First-principles data

## a single In adatom on Al(111)
RPBE results
remark: the same calculation in r2SCAN+rVV10 missed its lab check on metal adatoms
adsorption energy from the free atom (negative if bound): -1.915 eV